DFT results

LAK on r²SCAN geometries gives a Ga atom (bonded to 5 O; 3.55 Å from the defect) at an O vacancy holding one H (charge -1; as H on metal; the missing O was bonded to 2 In, 1 Ga and 1 Zn; nearest metals Zn at 1.7 Å, Ga at 1.7 Å, In at 2.0 Å, In at 2.3 Å and Zn at 3.2 Å) in amorphous phase of InGaZnO4 (3 K/ps quench) (remark: such values missed their lab check; a learned potential made the glass; it may ionize in a larger cell; metals trap two of the electrons, and in HSE06 such forms are almost never as stable as charge +1) a ⁷¹Ga NMR quadrupolar coupling parameter C_Q of 10.0 MHz.